At the PBEsol level, hexagonal B$_{8}$MnOs$_{3}$ [P6$_{3}$/mmc] shows a compression modulus of 341 GPa. According to PBEsol, Ba2Pd [P4/mmm] has a compression modulus of 21 GPa. According to r2SCAN, monoclinic TiW [C2/m] has a compression modulus of 182 GPa. At the r2SCAN level, tetragonal Cd$_{3}$In$_{2}$P$_{4}$S$_{4}$Si$_{2}$ [P$\bar{4}$] shows a compression modulus of 48 GPa.